Simulation summary

hydroxylated m-HfO2(-111) with terminal and bridging OH coverages of 2.3 and 2.3 nm⁻², I atom (in I3Si; bonded to Si; one of 2 alike) of reacted SiI4 (split into I3Si (on Hf and O) and I (on Hf)), surface coverage 0.76 nm⁻² | r²SCAN+rVV10 (remark: other products may be lower) | bond length I-Si 2.42 Å | height above the adsorbate-free surface's top heavy atom 1.7 Å